Calculated properties

triclinic TlOsCl₅ (space group P1̄, triclinic) by r2SCAN+rVV10 -> electron band mass 3.00 m_e
CsBiZn2Cl8 (space group R-3) by r2SCAN+rVV10 -> electron band mass 0.93 m_e
cubic TlBi₃F₁₀ (space group Fm3̄m, cubic) by r²SCAN -> electron band mass 0.97 m_e
PrTmS3 (space group P21/m) by r²SCAN -> electron band mass 0.45 m_e
orthorhombic K₃Na₂SnP₃ (space group Cmce, orthorhombic) by r2SCAN+rVV10 -> electron band mass 0.26 m_e
triclinic C₂₀H₁₄CuN₁₀O₁₄S₄ (space group P1̄, triclinic) by r2SCAN+rVV10 -> electron band mass 24.00 m_e
tetragonal BaInAlTe₄ (space group P4/nbm, tetragonal) by r2SCAN+rVV10 -> electron band mass 0.26 m_e
tetragonal CeOF₂ (space group P4/mmm, tetragonal) by r²SCAN -> electron band mass 15.00 m_e
C16H13BrN4O4S (space group P-1) by r2SCAN+rVV10 -> electron band mass 16.00 m_e
monoclinic FeGeSe (space group P2₁/c, monoclinic) by r²SCAN -> electron band mass 1.60 m_e
tetragonal Cs₂KFeOF₅ (space group I4mm, tetragonal) by r2SCAN+U -> electron band mass 4.90 m_e
monoclinic C₇H₇CuNO₆ (space group C2/c, monoclinic) by r2SCAN+rVV10 -> electron band mass 4.60 m_e
cubic CsAg₃HfS₄ (space group P4̄3m, cubic) by r2SCAN+rVV10 -> electron band mass 0.35 m_e
tetragonal Cu₄I₂BrCl (space group I4̄2m, tetragonal) by r²SCAN -> electron band mass 0.23 m_e
cubic CaHfF₆ (space group Fm3̄m, cubic) by r²SCAN -> electron band mass 0.67 m_e
monoclinic Rb₃NdTm₂O₆ (space group C2/m, monoclinic) by r²SCAN -> electron band mass 0.62 m_e